| crystal | space group | theory | birefringence magnitude | real part of the refractive index |
|---|---|---|---|---|
| NbS<sub>2</sub>ICl | P-1 | r2SCAN, of the electrons alone | 0.497 | 2.374 |